Computed values

## Ag2Al2TeS3 (C2)
r2SCAN results
distance to the next valence band: 0.11 eV

## MgPdAl (Pnma)
r2SCAN results
width of hyperbolic range: 0.00 eV
mean interband ε2 from 800 to 2500 nm: 45